First-principles data

C12H14N4NiO6 (space group P-1) by DFT-HSE06 → calculated minimum vertical gap between the valence and conduction bands 3.50 eV
Ge1 O4 V1 (space group I4$_{1}$md, No. 109) by r²SCAN+U → net magnetic moment μ 0.00 μB per atom
Pd6Au3Sb (space group P21/m) by DFT-r2SCAN → ⟨V$_{Bader}$⟩(Pd) 15.5 Å^3, ⟨V$_{Bader}$⟩(Au) 17.8 Å^3, ⟨V$_{Bader}$⟩(Sb) 16.7 Å^3
Co2 F6 Rb1 (space group C2/m, No. 12) by r²SCAN+U → mean atoms-in-molecules (AIM) charge on Rb 0.94 e, mean atoms-in-molecules (AIM) charge on Co 1.78 e, mean atoms-in-molecules (AIM) charge on F -0.75 e
ScRhPdPt (space group Pmmm) by DFT-r2SCAN → unscreened Drude plasma energy 5.40 eV, lowest of the three principal unscreened plasma energies 5.12 eV, lowest-energy plasmon 9.42 eV, solar absorptance of an opaque sample 39 %, luminous transmittance of a 10 nm thick film 18 %, spectral extent of optical hyperbolicity 0.00 eV
Al1 Rh1 Y4 (space group F$\bar{4}$3m, No. 216) by DFT-r2SCAN → lightness (L*) 77, CIELAB red-green coordinate a* -3, color parameter b* -3, CIE 1976 a,b chroma 4
TiRh (space group P4/mmm) by DFT-r2SCAN → spectral extent of optical hyperbolicity 0.00 eV, mean imaginary part of the interband dielectric function from 800 to 2500 nm 32
Ga3 In1 Zn3 (space group P6$_{3}$/mmc, No. 194) by DFT-r2SCAN → ρλ product along the least favorable axis 13.1 ×10⁻¹⁶ Ω m²
Br8 In3 K3 Pb1 (space group R$\bar{3}$m, No. 166) by r²SCAN+rVV10 → electron density-of-states effective mass 0.54 m_0, N$_{c}$ at 300 K 9.9e+18 cm^-3, spacing of the two lowest CBs 0.55 eV, hole effective mass m$_{p}$* 3.3 m_0, m$_{h}$* (DOS) 8.3 m_0, 300 K effective density of valence-band states N$_{V}$ 6e+20 cm^-3
Fe2Pt3 (space group Fdd2) by DFT-r2SCAN → N(E$_{F}$) 0.65 per eV per atom
Fr2NaCmBr6 (space group Fm-3m) by r²SCAN+rVV10 → electron density-of-states effective mass 17 m_0, N$_{c}$ at 300 K 1.8e+21 cm^-3, CB1–CB2 separation within the CBM spin channel 0.12 eV, absolute energy difference between the majority- and minority-spin conduction band edges 0.98 eV, hole effective mass m$_{p}$* 2.4 m_0, m$_{h}$* (DOS) 3.8 m_0
LaPdAl (space group P-62m) by DFT-r2SCAN → occupation n_5d per La atom 2.2, E$_{F}$-referenced center of mass of the occupied La 5d partial DOS -2.27 eV, occupation n_4f per La atom 0.2, E$_{F}$-referenced center of mass of the occupied La 4f partial DOS -1.88 eV, occupation n_4d per Pd atom 9.2, E$_{F}$-referenced center of mass of the occupied Pd 4d partial DOS -3.54 eV
Na6BeS4 (space group P63mc) by DFT-HSE06 → calculated minimum vertical gap between the valence and conduction bands 3.47 eV, calculated E$_{gap}$ with SO coupling 3.46 eV
O6 Ti1 W1 Zn2 (space group R3, No. 146) by r²SCAN+U → E_above_hull 81 meV/atom, density 7.12 g cm⁻³
Al1 Pt5 Sb1 (space group P4/mmm, No. 123) by DFT-r2SCAN → occupation n_5d per Pt atom 9.0, E$_{F}$-referenced center of mass of the occupied Pt 5d partial DOS -3.61 eV, occupation n_3p per Al atom 2.1, E$_{F}$-referenced center of mass of the occupied Al 3p partial DOS -5.15 eV, occupation n_5s per Sb atom 1.6, E$_{F}$-referenced center of mass of the occupied Sb 5s partial DOS -10.79 eV
Co11 Ga5 Mn4 (space group R$\bar{3}$m, No. 166) by DFT-r2SCAN → bulk modulus 183 GPa